HfCu4Te4 (I-42m), (112) slab, top layer Hf, then Te, from the bulk band edges by HSE06 → EA 2.18 eV